1. ordered Cd0.25Zn0.75O (space group Cm): GGA-PBE harmonic mean of the directional hole effective masses 0.235 m₀
2. GaAl2As3 (space group P3m1), -2% biaxial strain in the (11-20) plane: GFN1-xTB (tight binding) V/N 21.9 Å³ per atom
3. Ru4Pt2NiAl7 (space group P4mm), +1.2% uniaxial strain along [110]: GGA-PBEsol V/N 13.3 Å³ per atom
4. InGa2N3 (space group P3m1): PET-OMat-S (machine-learned potential) elastic stiffness constant C44 72.12 GPa, Hill-averaged Poisson ratio 0.258, empirically estimated Vickers hardness 12.58 GPa, vL (polycrystal) 6.402 km/s, transverse sound velocity vt of the polycrystalline aggregate 3.659 km/s, θD from elastic constants 512.5 K
5. CdTe2 (space group Pa-3): GGA-PBEsol bulk modulus 46 GPa
6. ordered Sn0.5Si1.5GeC (space group Pm), -0.8% biaxial strain in the (010) plane: GGA-PBEsol V/N 16.3 Å³ per atom
7. Mg4MnO5 (space group R-3m), +1.6% uniaxial strain along [0001], other dimensions held: PBEsol+U magnetic moment per atom 0.50 μB/atom
8. Na3ClI2 (space group P-3m1): HSE06@PBE calculated band gap 4.18 eV